With LDA, we obtain for HfRe2S3Se2Te (Cm) (remark: doubtful: it includes the strain energy of another functional's geometry) a ΔH_mix relative to Hf3S3Se2Te (Cm) and Re3S3Se2Te (Cm) of -130.2 meV per atom.